Simulation summary

At the optB88-vdW level, ScB3N4 (C2/m) shows a computed VBM–CBM gap of 0.00 eV.
At the PBEsol level, VWSi4 (C2/m) (+3% strain applied along the [010] axis) shows a V/N of 13.1 Å³/atom.
At the SevenNet-l3i5 (machine-learned potential) level, TaNbCN (Pm) (+2% equibiaxial strain in (001)) shows a V/N of 11.7 Å³/atom.
At the PBE level, InGa5P5As (P3m1) (+1% strain applied along the [0001] axis) shows an avg. transverse strain εT of -0.178 %.
At the PBE level, α-quartz germanium dioxide (P3121) shows a crystallographic density Dx of 4.031 g/cm^3, an avg. NN distance rNN of 1.766 Å, an a-axis lattice constant of 5.088 Å, a unit cell dimension c of 5.766 Å and an average Ge-site bond length (4 nearest neighbors) of 1.768 Å. In experiments on it, the density is 4.23 g/cm³ (trigonal, C8 type) and a = 4.982, c = 5.659 Å (hexagonal).
According to LDA, Sc2In2AlGaN6 (Cm) (remark: doubtful: it includes the strain energy of another functional's geometry) has a formation energy per atom of -1.09 eV per atom.
According to PBEsol, Y2ZrO5 (C2/c) (+0.75% equibiaxial strain in (001)) has a V/N of 14.1 Å³/atom.
According to mBJ, zinc silicon nitride (R3m) has a computed minimum direct band gap of 1.178 eV.